Simulation summary

Within detailed balance with unit sticking on optB88-vdW//rev-vdW-DF2, AlH(N(CH3)2)2 adsorbed at the NiAl(110) facet with mixed aluminum and nickel termination (remark: the same calculation in rev-vdW-DF2 missed its lab check on binding energies) is found to have a common logarithm of the desorption rate coefficient k_des in s⁻¹ at 200 °C of -7.8, a common logarithm of the desorption rate coefficient k_des in s⁻¹ at 300 °C of -3.1 and a common logarithm of the desorption rate coefficient k_des in s⁻¹ at 400 °C of 0.2. Within detailed balance with unit sticking on optB88-vdW//rev-vdW-DF2, C2H6 adsorbed on the Ni (111) facet (remark: the same calculation in rev-vdW-DF2 missed its lab check on binding energies) is found to have a common logarithm of the desorption rate coefficient k_des in s⁻¹ at 200 °C of 11.0, a common logarithm of the desorption rate coefficient k_des in s⁻¹ at 300 °C of 11.4 and a common logarithm of the desorption rate coefficient k_des in s⁻¹ at 400 °C of 11.7. Al(CH3)Cl2 adsorbed on the Mo (111) facet was studied in detailed balance with unit sticking on optB88-vdW//rev-vdW-DF2 (remark: the same calculation in rev-vdW-DF2 missed its lab check on binding energies), where its common logarithm of the desorption rate coefficient k_des in s⁻¹ at 200 °C equals -18.0, its common logarithm of the desorption rate coefficient k_des in s⁻¹ at 300 °C equals -11.8 and its common logarithm of the desorption rate coefficient k_des in s⁻¹ at 400 °C equals -7.4. Within detailed balance with unit sticking on r2SCAN+rVV10//rev-vdW-DF2, adsorbed CHCCHCO on Si-terminated CoSi2(111) (remark: the same calculation in rev-vdW-DF2 missed its lab check on binding energies) is found to have a common logarithm of the desorption rate coefficient k_des in s⁻¹ at 200 °C of -17.0, a common logarithm of the desorption rate coefficient k_des in s⁻¹ at 300 °C of -10.4 and a common logarithm of the desorption rate coefficient k_des in s⁻¹ at 400 °C of -5.9. Mo((CH3)3CN)2(N(CH3)2)2 adsorbed on Si-terminated hexagonal MoSi2(10-11) was studied in detailed balance with unit sticking on r2SCAN+rVV10//rev-vdW-DF2 (remark: the same calculation in rev-vdW-DF2 missed its lab check on binding energies; some starts fell apart, so it may be short-lived), where its common logarithm of the desorption rate coefficient k_des in s⁻¹ at 200 °C equals -4.4, its common logarithm of the desorption rate coefficient k_des in s⁻¹ at 300 °C equals 0.5 and its common logarithm of the desorption rate coefficient k_des in s⁻¹ at 400 °C equals 4.0. Within detailed balance with unit sticking on optB88-vdW//rev-vdW-DF2, CH3OH adsorbed on Si-terminated NiSi2(111) (remark: the same calculation in rev-vdW-DF2 missed its lab check on binding energies) is found to have a common logarithm of the desorption rate coefficient k_des in s⁻¹ at 200 °C of 11.5, a common logarithm of the desorption rate coefficient k_des in s⁻¹ at 300 °C of 12.2 and a common logarithm of the desorption rate coefficient k_des in s⁻¹ at 400 °C of 12.7. PF3* on Al/Rh-terminated RhAl(110) was studied in detailed balance with unit sticking on RPBE//rev-vdW-DF2 (remark: the same calculation in rev-vdW-DF2 missed its lab check on binding energies), where its common logarithm of the desorption rate coefficient k_des in s⁻¹ at 200 °C equals 4.8, its common logarithm of the desorption rate coefficient k_des in s⁻¹ at 300 °C equals 6.8 and its common logarithm of the desorption rate coefficient k_des in s⁻¹ at 400 °C equals 8.2. AlClF2* on Al/Co-terminated CoAl(110) was studied in detailed balance with unit sticking on rev-vdW-DF2 (remark: this method missed its lab check on binding energies), where its common logarithm of the desorption rate coefficient k_des in s⁻¹ at 200 °C equals -3.6, its common logarithm of the desorption rate coefficient k_des in s⁻¹ at 300 °C equals -0.1 and its common logarithm of the desorption rate coefficient k_des in s⁻¹ at 400 °C equals 2.4. Within detailed balance with unit sticking on r2SCAN+rVV10//rev-vdW-DF2, adsorbed SiBr3Cl on Si-terminated Mo3Si(110) (remark: the same calculation in rev-vdW-DF2 missed its lab check on binding energies) is found to have a common logarithm of the desorption rate coefficient k_des in s⁻¹ at 200 °C of 10.6, a common logarithm of the desorption rate coefficient k_des in s⁻¹ at 300 °C of 11.6 and a common logarithm of the desorption rate coefficient k_des in s⁻¹ at 400 °C of 12.3. Al(CH3CH(CH2)CH3)2(N(CH3)2) adsorbed on Al-terminated Al3Ti(110) was studied in detailed balance with unit sticking on optB88-vdW//rev-vdW-DF2 (remark: the same calculation in rev-vdW-DF2 missed its lab check on binding energies), where its common logarithm of the desorption rate coefficient k_des in s⁻¹ at 200 °C equals -0.7, its common logarithm of the desorption rate coefficient k_des in s⁻¹ at 300 °C equals 2.7 and its common logarithm of the desorption rate coefficient k_des in s⁻¹ at 400 °C equals 5.2. Within detailed balance with unit sticking on rev-vdW-DF2, SiBr(CH3)3 adsorbed on W(110) (remark: this method missed its lab check on binding energies) is found to have a common logarithm of the desorption rate coefficient k_des in s⁻¹ at 200 °C of 8.4, a common logarithm of the desorption rate coefficient k_des in s⁻¹ at 300 °C of 9.6 and a common logarithm of the desorption rate coefficient k_des in s⁻¹ at 400 °C of 10.5. SiH3N(C(CH3)(NCH3))(CH3)* on NiSi(111) (Ni/Si termination) was studied in detailed balance with unit sticking on optB88-vdW//rev-vdW-DF2 (remark: the same calculation in rev-vdW-DF2 missed its lab check on binding energies; some starts fell apart, so it may be short-lived), where its common logarithm of the desorption rate coefficient k_des in s⁻¹ at 200 °C equals -2.5, its common logarithm of the desorption rate coefficient k_des in s⁻¹ at 300 °C equals 1.6 and its common logarithm of the desorption rate coefficient k_des in s⁻¹ at 400 °C equals 4.5. adsorbed CH3NC(CH3)NCH2 on Al-terminated RuAl(100) was studied in detailed balance with unit sticking on rev-vdW-DF2 (remark: this method missed its lab check on binding energies), where its common logarithm of the desorption rate coefficient k_des in s⁻¹ at 200 °C equals -16.0, its common logarithm of the desorption rate coefficient k_des in s⁻¹ at 300 °C equals -9.8 and its common logarithm of the desorption rate coefficient k_des in s⁻¹ at 400 °C equals -5.5. adsorbed CO on Si-terminated NbSi2(10-12) was studied in detailed balance with unit sticking on rev-vdW-DF2 (remark: this method missed its lab check on binding energies), where its common logarithm of the desorption rate coefficient k_des in s⁻¹ at 200 °C equals 1.3, its common logarithm of the desorption rate coefficient k_des in s⁻¹ at 300 °C equals 3.7 and its common logarithm of the desorption rate coefficient k_des in s⁻¹ at 400 °C equals 5.4. Within detailed balance with unit sticking on r2SCAN+rVV10//rev-vdW-DF2, AlI* on Al/Sc-terminated Al3Sc(111) (remark: the same calculation in rev-vdW-DF2 missed its lab check on binding energies) is found to have a common logarithm of the desorption rate coefficient k_des in s⁻¹ at 200 °C of -11.1, a common logarithm of the desorption rate coefficient k_des in s⁻¹ at 300 °C of -6.4 and a common logarithm of the desorption rate coefficient k_des in s⁻¹ at 400 °C of -3.1. Al(CH3)3 adsorbed on Cu(111) was studied in detailed balance with unit sticking on r2SCAN+rVV10//rev-vdW-DF2 (remark: the same calculation in rev-vdW-DF2 missed its lab check on binding energies), where its common logarithm of the desorption rate coefficient k_des in s⁻¹ at 200 °C equals 5.1, its common logarithm of the desorption rate coefficient k_des in s⁻¹ at 300 °C equals 7.1 and its common logarithm of the desorption rate coefficient k_des in s⁻¹ at 400 °C equals 8.4. Within detailed balance with unit sticking on RPBE//rev-vdW-DF2, AlI(ads) on Al-terminated CuAl2(001), θ phase (remark: the same calculation in rev-vdW-DF2 missed its lab check on binding energies) is found to have a common logarithm of the desorption rate coefficient k_des in s⁻¹ at 200 °C of 0.7, a common logarithm of the desorption rate coefficient k_des in s⁻¹ at 300 °C of 3.3 and a common logarithm of the desorption rate coefficient k_des in s⁻¹ at 400 °C of 5.1. Ir(CH2CHCH2)3 adsorbed on Ir(211) was studied in detailed balance with unit sticking on r2SCAN+rVV10//rev-vdW-DF2 (remark: the same calculation in rev-vdW-DF2 missed its lab check on binding energies), where its common logarithm of the desorption rate coefficient k_des in s⁻¹ at 200 °C equals -48.4, its common logarithm of the desorption rate coefficient k_des in s⁻¹ at 300 °C equals -36.6 and its common logarithm of the desorption rate coefficient k_des in s⁻¹ at 400 °C equals -28.4. Within detailed balance with unit sticking on rev-vdW-DF2, SiBrCl3(ads) on TiSi(210) (Si-term., b < c < a) (remark: this method missed its lab check on binding energies) is found to have a common logarithm of the desorption rate coefficient k_des in s⁻¹ at 200 °C of 10.0, a common logarithm of the desorption rate coefficient k_des in s⁻¹ at 300 °C of 11.1 and a common logarithm of the desorption rate coefficient k_des in s⁻¹ at 400 °C of 11.8. N2 on (010)-oriented ScSi with a mixed Sc/Si terminating layer (crystal axes chosen so that c < a < b) was studied in detailed balance with unit sticking on rev-vdW-DF2 (remark: this method missed its lab check on binding energies), where its common logarithm of the desorption rate coefficient k_des in s⁻¹ at 200 °C equals 8.2, its common logarithm of the desorption rate coefficient k_des in s⁻¹ at 300 °C equals 9.5 and its common logarithm of the desorption rate coefficient k_des in s⁻¹ at 400 °C equals 10.4. (CH3)3CNH2/ε-TaN(10-11) (N-terminated surface) was studied in detailed balance with unit sticking on optB88-vdW//rev-vdW-DF2 (remark: the same calculation in rev-vdW-DF2 missed its lab check on binding energies), where its common logarithm of the desorption rate coefficient k_des in s⁻¹ at 200 °C equals -3.8, its common logarithm of the desorption rate coefficient k_des in s⁻¹ at 300 °C equals -0.1 and its common logarithm of the desorption rate coefficient k_des in s⁻¹ at 400 °C equals 2.4. Within detailed balance with unit sticking on r2SCAN+rVV10//rev-vdW-DF2, adsorbed SiCl4 on Si-terminated TaSi2(10-12) (remark: the same calculation in rev-vdW-DF2 missed its lab check on binding energies) is found to have a common logarithm of the desorption rate coefficient k_des in s⁻¹ at 200 °C of 11.8, a common logarithm of the desorption rate coefficient k_des in s⁻¹ at 300 °C of 12.4 and a common logarithm of the desorption rate coefficient k_des in s⁻¹ at 400 °C of 12.8. SiH3N(CH3)2 adsorbed on Ru/Si-terminated CsCl-type RuSi(110) was studied in detailed balance with unit sticking on RPBE//rev-vdW-DF2 (remark: the same calculation in rev-vdW-DF2 missed its lab check on binding energies), where its common logarithm of the desorption rate coefficient k_des in s⁻¹ at 200 °C equals 9.9, its common logarithm of the desorption rate coefficient k_des in s⁻¹ at 300 °C equals 11.5 and its common logarithm of the desorption rate coefficient k_des in s⁻¹ at 400 °C equals 12.5. Within detailed balance with unit sticking on rev-vdW-DF2, Al(CH3)3* on Al/Ir-terminated IrAl(110) (remark: this method missed its lab check on binding energies; a bond is so stretched that an adsorbate may be little more than its pieces; some starts fell apart, so it may be short-lived) is found to have a common logarithm of the desorption rate coefficient k_des in s⁻¹ at 200 °C of -1.0, a common logarithm of the desorption rate coefficient k_des in s⁻¹ at 300 °C of 2.1 and a common logarithm of the desorption rate coefficient k_des in s⁻¹ at 400 °C of 4.3.